DFT results

Within r2SCAN+U, a (01-15)-oriented Mn3 O7 Zn1 surface (R-3) (top layer O, then O, Zn, O (out of MnO2), MnO (out of MnO2), Mn, O and MnO, from the bulk band edges) is found to have a CBM depth below vacuum of 5.7 eV.
a (111)-oriented B6 Co21 Ge2 surface (Fm-3m) (top layer Co, then Ge) was studied in r2SCAN meta-GGA, where its electron work function equals 4.8 eV.
Within r2SCAN+rVV10, a (0001)-oriented trigonal SbI3 surface (top layer 3 I, then 2 Sb) is found to have a change in distance of the outermost I atoms from the slab midplane on relaxation of 0.01 Å.
Within DD-RSH-CAM, La on Ba's site in BaAgScSe3 (P21/m) is found to have a (+1/0) thermodynamic transition level above the valence band edge of 1.72 eV and a (+1/0) thermodynamic transition level below the conduction band edge of 0.03 eV.
Within r2SCAN+rVV10 with HSE06 band edges, an As-on-S substitution (AsS) in In1 S1 (R3m) (site 3a at 0 0 0.5) is found to have a no. of unpaired e⁻ (charge 0) of 1 and a no. of unpaired e⁻ (charge -1) of 0.00.
Se vacancy in CuBSeS (Cc) was studied in r2SCAN with HSE06 band edges, where its (+2/0) thermodynamic transition level above the valence band edge equals 0.34 eV, its (+2/0) thermodynamic transition level below the conduction band edge equals 2.04 eV, its (0/−1) thermodynamic transition level above the valence band edge equals 1.14 eV, its (0/−1) thermodynamic transition level below the conduction band edge equals 1.23 eV, its (−1/−2) thermodynamic transition level above the valence band edge equals 1.78 eV and its (−1/−2) thermodynamic transition level below the conduction band edge equals 0.59 eV.
A vacancy on the F sublattice (VF) in F4 Pd1 (Fdd2) (site 16b at 0.11 0.09 0.78) was studied in DD-RSH-CAM, where its (+1/0) thermodynamic transition level above the valence band edge equals 0.44 eV, its (+1/0) thermodynamic transition level below the conduction band edge equals 5.08 eV, its (0/−1) thermodynamic transition level above the valence band edge equals 5.27 eV and its (0/−1) thermodynamic transition level below the conduction band edge equals 0.25 eV.
a (100)-oriented Cr1 La1 O1 S2 surface (Pnma) (top layer S, then Cr, from the bulk band edges) was studied in r2SCAN meta-GGA, where its CBM depth below vacuum equals 4.0 eV.
The P–Al complex (PSi–AlSi) in zircon-type ZrSiO4 was studied in HSE06 hybrid DFT (remark: some electrons of P_Si(-3) may be the host's own), where its pair binding energy for Fermi level at the host's own trapped electron's level (isolated defects minus complex) equals -0.46 eV.
Within HSE06 hybrid DFT, a vacancy on the vanadium sublattice (v_V) in sulvanite-type Cu3VSe4 (remark: further charges may be stable) is found to have a (0/−1) thermodynamic transition level above the valence band edge of 0.50 eV, a (0/−1) thermodynamic transition level below the conduction band edge of 1.23 eV, a (−1/−2) thermodynamic transition level above the valence band edge of 1.02 eV, a (−1/−2) thermodynamic transition level below the conduction band edge of 0.71 eV, a (−2/−3) thermodynamic transition level above the valence band edge of 1.62 eV and a (−2/−3) thermodynamic transition level below the conduction band edge of 0.11 eV.
a (100)-oriented Au4 Sn4 Sr3 surface (Immm) (top layer Au4 Sn4 Sr3, then Au4 Sn4 Sr3) was studied in r2SCAN meta-GGA, where its scalar surface stress ½ Tr f (positive if tensile) equals 0.8 N/m.
The (10-10) surface of alpha-quartz GeO2 (P3121) (ending in Ge over O, from the bulk band edges) was studied in HSE06 hybrid DFT, where its CBM depth below vacuum equals 5.5 eV.
Within r2SCAN meta-GGA, a (010)-oriented Cu1 S2 Sm1 surface (P2_1/c) (top layer Sm, then S, from the bulk band edges) (remark: 4f levels left out) is found to have a CBM depth below vacuum of 2.1 eV.
Within r2SCAN meta-GGA, a (100)-oriented Cu4 Ge4 Y3 surface (Immm) (top layer Cu4 Ge4 Y3, then Cu4 Ge4 Y3) is found to have a scalar surface stress ½ Tr f (positive if tensile) of 1.5 N/m.
a (110)-oriented ordered Ba0.5Sr0.5TiO3 surface (I4mm) (top layer BaSrO2, then Ti2O4, from the bulk band edges) was studied in HSE06 hybrid DFT, where its E_vac − E_VBM equals 4.0 eV.
Within HSE06 hybrid DFT, Ga on Al's site next to interstitial H in θ-Al2O3 (C2/m) is found to have a metastable (+1/0) thermodynamic transition level above the valence band edge of 5.45 eV, a metastable (+1/0) thermodynamic transition level below the conduction band edge of 1.12 eV, a metastable (0/−1) thermodynamic transition level above the valence band edge of 3.21 eV and a metastable (0/−1) thermodynamic transition level below the conduction band edge of 3.36 eV.